Ta2W in C2/m; HSE06; near-Fermi-level density of states (DOS, window half-width ≈ 0.4 eV) 0.787 states/eV per atom
Heusler NbRu2Al; OFR2; near-Fermi-level density of states (DOS, window half-width ≈ 0.4 eV) 0.100 states/eV per atom
BaMg2AuSi in I4mm, tetragonal, Cd substituting for Au, 1 in 5; AM05; near-Fermi-level density of states (DOS, window half-width ≈ 0.4 eV) 0.418 states/eV per atom
BaCuSn in P63/mmc, neutral Sn vacancy, 24-atom cell; HSE06; near-Fermi-level density of states (DOS, window half-width ≈ 0.4 eV) 0.423 states/eV per atom
Hf3Co4Ge4 in Immm; PBEsol; near-Fermi-level density of states (DOS, window half-width ≈ 0.4 eV) 0.686 states/eV per atom
Sn6CGe5 in P1, triclinic, Si substituting for Ge (site 5 of 5), 1 in 10; PBEsol; near-Fermi-level density of states (DOS, window half-width ≈ 0.4 eV) 0.199 states/eV per atom
Co6Cu in C2/m, monoclinic; r²SCAN; near-Fermi-level density of states (DOS, window half-width ≈ 0.4 eV) 0.743 states/eV per atom; spin polarization P close to the Fermi level -63.67 %; maximum site-projected spin moment 1.929 μB
FeZnSn2O6 in R3, rhombohedral, Ga substituting for Fe, 1 in 4; r²SCAN (remark: doubtful: the cells may differ in a second way, such as a distortion that only some of them made, so their differences needn't come from the stated change); near-Fermi-level density of states (DOS, window half-width ≈ 0.4 eV) 0.074 states/eV per atom; spin polarization P close to the Fermi level -52.58 %; total magnetic moment per cell 11.94 μB; maximum site-projected spin moment 3.502 μB
Bi2O2Te in I4/mmm, tetragonal; PBEsol+D3(BJ); near-Fermi-level density of states (DOS, window half-width ≈ 0.4 eV) 0.076 states/eV per atom
PtPd3Se8 in C2/m, monoclinic; v2-sregTM; near-Fermi-level density of states (DOS, window half-width ≈ 0.4 eV) 0.357 states/eV per atom
Sr2TaO4 in I4/mmm, tetragonal, neutral O vacancy (next to 1 Ta), 35-atom cell; N12; near-Fermi-level density of states (DOS, window half-width ≈ 0.4 eV) 0.280 states/eV per atom
Sc3PTe in P21/m, monoclinic, Se substituting for Te, 1 in 6; mBEEF; near-Fermi-level density of states (DOS, window half-width ≈ 0.4 eV) 0.721 states/eV per atom
Li2MgIn in Fm-3m, cubic, Cu substituting for Li, 1 in 16; LDA; near-Fermi-level density of states (DOS, window half-width ≈ 0.4 eV) 0.271 states/eV per atom
full-Heusler VRu2Ga; HSEsol; near-Fermi-level density of states (DOS, window half-width ≈ 0.4 eV) 0.064 states/eV per atom
V3GaN in Cmcm, orthorhombic; HSE06; near-Fermi-level density of states (DOS, window half-width ≈ 0.4 eV) 0.473 states/eV per atom
Ti3Fe8Al in R3m, rhombohedral, neutral Fe vacancy (site 2 of 4), 36-atom cell; PBEsol (remark: doubtful); near-Fermi-level density of states (DOS, window half-width ≈ 0.4 eV) 0.968 states/eV per atom; spin polarization P close to the Fermi level -4.15 %; total magnetic moment per cell 27.62 μB; maximum site-projected spin moment 1.654 μB
IrWO5 in Amm2, neutral O vacancy (next to 1 Ir and 1 W), 28-atom cell; mBEEF; near-Fermi-level density of states (DOS, window half-width ≈ 0.4 eV) 0.317 states/eV per atom
Nb2AlC MAX phase in P63/mmc, W substituting for Al, 1 in 8; HSE06; near-Fermi-level density of states (DOS, window half-width ≈ 0.4 eV) 0.330 states/eV per atom
BaCu2InS4 in I-42m, tetragonal, neutral In on the Ba site, 32-atom cell; HSE06 (remark: doubtful: the average over energy may be far from the value at the Fermi level itself, and can even change the other way); near-Fermi-level density of states (DOS, window half-width ≈ 0.4 eV) 0.238 states/eV per atom
NbWIrO9 in P3, neutral Nb interstitial, 36-atom cell; GAM; near-Fermi-level density of states (DOS, window half-width ≈ 0.4 eV) 0.379 states/eV per atom
TiRu2NiAl2 in P4mm, tetragonal, Cd substituting for Al (next to 5 Al, 4 Ni, 4 Ru and 1 Ti), 1 in 8; r²SCAN; near-Fermi-level density of states (DOS, window half-width ≈ 0.4 eV) 0.416 states/eV per atom
PtNiAuGa in P4mm, tetragonal; LDA; near-Fermi-level density of states (DOS, window half-width ≈ 0.4 eV) 0.392 states/eV per atom
TiTa3V8 in P3m1, trigonal, neutral vanadium vacancy (site 1 of 4), 36-atom cell; r2SCAN+SOC; near-Fermi-level density of states (DOS, window half-width ≈ 0.4 eV) 1.210 states/eV per atom
HfSnS2Te2 in P3m1, trigonal, Bi substituting for Te (site 4 of 4), 1 in 12; LDA; near-Fermi-level density of states (DOS, window half-width ≈ 0.4 eV) 0.362 states/eV per atom
Ta2V2GeSi in P4mm, In substituting for Ge, 1 in 4; HSE06; near-Fermi-level density of states (DOS, window half-width ≈ 0.4 eV) 0.360 states/eV per atom
Sn5Ge3Si4 in Pm, monoclinic; r2SCAN+SOC; near-Fermi-level density of states (DOS, window half-width ≈ 0.4 eV) 0.078 states/eV per atom
RhNi3Ge4 in Pm, monoclinic, neutral Ge vacancy (site 1 of 4), 32-atom cell; r2SCAN+rVV10; near-Fermi-level density of states (DOS, window half-width ≈ 0.4 eV) 0.379 states/eV per atom
TiAs in P213, (001) surface, 7.5 Å film; HSE06; near-Fermi-level density of states (DOS, window half-width ≈ 0.4 eV) 0.599 states/eV per atom
TiSnS2Se2 in Cm, monoclinic, neutral Sn vacancy (next to 4 S and 2 Se), 36-atom cell; r²SCAN; near-Fermi-level density of states (DOS, window half-width ≈ 0.4 eV) 0.172 states/eV per atom
Fe4Al3B2 in P4/mmm, tetragonal, Co substituting for Fe (14-fold site), 1 in 16; r²SCAN; near-Fermi-level density of states (DOS, window half-width ≈ 0.4 eV) 0.341 states/eV per atom
HfNbTi2O8 in Pmm2, orthorhombic, N substituting for O (site 8 of 8), 1 in 16; HSE06; near-Fermi-level density of states (DOS, window half-width ≈ 0.4 eV) 0.104 states/eV per atom
α-MoB2 in P6/mmm, Ga substituting for Mo, 1 in 8; HSE06; near-Fermi-level density of states (DOS, window half-width ≈ 0.4 eV) 0.349 states/eV per atom